Calculated properties

## CdGaRh8Sc4Zn2 (I4/mmm)
PET-MAD-S 1.6 (machine-learned potential) results
Hill shear modulus: 75.30 GPa
isotropic Young's modulus in the Voigt–Reuss–Hill (VRH) scheme: 194.5 GPa
maximum phonon frequency at Γ (simulation cell): 283.1 1/cm
enthalpy of mixing ΔH_mix from the P4/mmm end members Sc2Rh4ZnGa and Sc2Rh4ZnCd: -5.729 meV atom⁻¹
ν (Hill average): 0.292
longitudinal acoustic velocity (polycrystalline average): 5.322 km/s